Calculated properties

At the PET-OMat-S+D3(BJ) (machine-learned potential) level, monoclinic Zn4Cd2Mg2Te3Se5 in Pm shows a modulus of rigidity (Hill average) of 17.76 GPa, a polycrystalline Young's modulus (Hill) of 47.52 GPa, a maximum zone-centre phonon frequency ω_max of the modelled cell of 309.1 1/cm, an enthalpy of mixing ΔH_mix from the R3m end members MgCdZn2Te4 and MgCdZn2Se4 of 30.32 meV per atom, a νH of 0.338 and a polycrystalline longitudinal sound velocity of 3.801 km s⁻¹. According to HISS, the (001) surface of CrBr2 in P42/mnm (3.7 Å film) has a calculated VBM–CBM gap of 3.7 eV.